Calculated properties

FeSe in Fm$\bar{3}$m; DFT (LDA) (remark: not the ground state; doubtful: it includes the strain energy of another functional's geometry); relative energy vs. the P4/nmm polymorph 466.4 meV/atom